| Compound | Symmetry | Method | Remark | Energy of mixing from ScBiO3 and AlBiO3 in the C2/m structure [meV/atom] |
|---|---|---|---|---|
| ScAlBi2O6 | #8 | HSE06 hybrid DFT | doubtful: it includes the strain energy of another functional's geometry | 22.57 |